[DD-PBE0] one added water molecule (whole or as two hydroxyls) in amorphous InGaZnO4 of low density (4.75 g/cm³), at a site beside a void where it rests at charge 0 as two hydroxyls, with O bonded to Ga at 1.89 Å, Ga at 2.19 Å, and O bonded to Zn at 1.88 Å, In at 2.20 Å (remark: a learned potential made the glass; not checked against measurements, and a related check on crystals missed; one site in one model; includes a lasting rearrangement of the glass): energy difference ΔE (two hydroxyls minus intact molecule) = -0.34 eV